{"formula": "HfTi₂Te₃", "sg": "P6̄2c", "xc": "r2SCAN+rVV10+SOC", "ΔEf [eV atom⁻¹]": -0.75}
{"formula": "SnGe2SiC2", "sg": "P1", "xc": "MACE-MPA-0 (machine-learned potential)", "remark": "doubtful: it relaxed to a cell whose proportions differ from the given one's by over 8%", "ΔEf [eV atom⁻¹]": 0.48}
{"formula": "Mn₃Fe₃Ni₄", "sg": "P4/mmm", "xc": "hybrid DFT (HSE06)", "remark": "doubtful: it includes the strain energy of another functional's geometry", "ΔEf [eV atom⁻¹]": 0.20}
{"formula": "ZrHf₂Se₃S₃", "sg": "Cm", "xc": "SevenNet-0+D3(BJ) (machine-learned potential)", "ΔEf [eV atom⁻¹]": -1.51}
{"formula": "Y2NBi", "sg": "P4/nmm", "xc": "hybrid DFT (HSE06)", "remark": "doubtful: it includes the strain energy of another functional's geometry", "ΔEf [eV atom⁻¹]": -1.46}
{"formula": "Mo2SeTe3", "sg": "C2/m", "case": "sheet, 1 layer", "xc": "hybrid DFT (HSE06)", "remark": "doubtful: it includes the strain energy of another functional's geometry", "ΔEf [eV atom⁻¹]": -0.42}
{"formula": "TiCu₅Au₄", "sg": "C2/m", "xc": "DFT (PBEsol)", "ΔEf [eV atom⁻¹]": -0.13}
{"formula": "Ba₂SrAu₃Zn₆Ga₃", "sg": "Fmm2", "xc": "DFT (r2SCAN)", "ΔEf [eV atom⁻¹]": -0.47}
{"formula": "NbVO₅", "sg": "Pnma", "xc": "mBEEF", "remark": "doubtful: it includes the strain energy of another functional's geometry", "ΔEf [eV atom⁻¹]": -2.77}
{"formula": "Ba₃IrO₇", "sg": "P4/mbm", "xc": "DFT-LDA", "remark": "doubtful: it includes the strain energy of another functional's geometry", "ΔEf [eV atom⁻¹]": -2.27}
{"formula": "CaVCrB6", "sg": "Imm2", "xc": "OFR2", "ΔEf [eV atom⁻¹]": -0.52}
{"formula": "Sc₇BiO₄S₈", "sg": "I4mm", "xc": "rev-vdW-DF2", "ΔEf [eV atom⁻¹]": -2.30}
{"formula": "Hf9Ta2NbO3", "sg": "P-3m1", "xc": "OFR2", "remark": "doubtful: it includes the strain energy of another functional's geometry", "ΔEf [eV atom⁻¹]": -1.07}
{"formula": "VPd6Cu5", "sg": "Cmmm", "xc": "hybrid DFT (HSE06)", "remark": "doubtful: it includes the strain energy of another functional's geometry", "ΔEf [eV atom⁻¹]": -0.24}
{"formula": "Sc₃Ir₂Sn", "sg": "P4/mmm", "xc": "DFT (PBEsol)", "ΔEf [eV atom⁻¹]": -0.89}
{"formula": "GaS₂", "sg": "P1̄", "case": "nanosheet, 1 monolayer", "xc": "vdW-DF-cx", "remark": "doubtful: it includes the strain energy of another functional's geometry", "ΔEf [eV atom⁻¹]": -0.48}
{"formula": "HfLi₂Au₂Hg", "sg": "Cm", "xc": "AM05", "ΔEf [eV atom⁻¹]": -0.36}
{"formula": "CdHgIn₈Sb₈Se₂", "sg": "Cm", "xc": "DFT (r2SCAN)", "ΔEf [eV atom⁻¹]": -0.28}
{"formula": "Sc₄Li₃AgSe₈", "sg": "I4̄", "xc": "PET-OMat-S (machine-learned potential)", "ΔEf [eV atom⁻¹]": -1.42}
{"formula": "V₂MoSe₆", "sg": "C2/m", "case": "nanosheet, 1 monolayer", "xc": "DFT-LDA", "remark": "doubtful: it includes the strain energy of another functional's geometry", "ΔEf [eV atom⁻¹]": -0.62}
{"formula": "indium arsenide", "sg": "P4₂/mnm", "experimental value": "InAs (zincblende, F-43m): formation enthalpy = -57.7 kJ/mol, or -0.299 eV/atom (300 K)", "xc": "DFT (r2SCAN)", "ΔEf [eV atom⁻¹]": -0.32}
{"formula": "Cr₂TaNbF₁₂", "sg": "I4/mmm", "xc": "DFT (r2SCAN)", "ΔEf [eV atom⁻¹]": -2.97}
{"formula": "PdTaF6", "sg": "C2/m", "xc": "DFT (r2SCAN)", "remark": "doubtful: it includes the strain energy of another functional's geometry", "ΔEf [eV atom⁻¹]": -2.71}
{"formula": "LaPtGe₃", "sg": "P2/m", "xc": "OFR2", "remark": "doubtful: it includes the strain energy of another functional's geometry", "ΔEf [eV atom⁻¹]": -0.74}
{"formula": "Ca4H6BrCl", "sg": "C2/m", "xc": "DFT-LDA", "remark": "doubtful: it includes the strain energy of another functional's geometry", "ΔEf [eV atom⁻¹]": -1.19}
{"formula": "BaSrZn₂O₄", "sg": "Amm2", "xc": "MS1", "ΔEf [eV atom⁻¹]": -2.12}
{"formula": "Al₅NP₄", "sg": "I4̄", "xc": "hybrid DFT (HSE06)", "ΔEf [eV atom⁻¹]": -0.80}
{"formula": "InGaAl₆N₈", "sg": "P3m1", "xc": "hybrid DFT (HSE06)", "remark": "doubtful: it includes the strain energy of another functional's geometry", "ΔEf [eV atom⁻¹]": -1.18}
{"formula": "ZrMnPt₂", "sg": "I4/mmm", "xc": "PET-OMat-S (machine-learned potential)", "ΔEf [eV atom⁻¹]": -0.76}
{"formula": "PtAgCu₅Al", "sg": "R3m", "xc": "PET-OMat-S (machine-learned potential)", "ΔEf [eV atom⁻¹]": -0.08}
{"formula": "TiRu₄Si₂Ge", "sg": "Pmmm", "xc": "LAK", "ΔEf [eV atom⁻¹]": -0.62}
{"formula": "Co₄IrPtCu₄Al₆", "sg": "Fmm2", "xc": "DFT-LDA", "remark": "doubtful: it includes the strain energy of another functional's geometry", "ΔEf [eV atom⁻¹]": -0.42}